1. the gas-phase reaction Sc(Me-amd)3 → Sc(CH3NC(CH2)NCH3)(Me-amd) + HMe-amd, HMe-amd: N,N'-dimethylacetamidine, Me-amd: N,N'-dimethylacetamidinate: transition-state theory on ωB97M(2)//PBE0-D3(BJ) with Lindemann falloff (remark: the same calculation in ωB97M-V missed its lab check on main-group rates; the saddle lies below the separated products) upper bound on the rate constant as log10(k/s⁻¹), 300 °C, 100 Pa N2 -7.3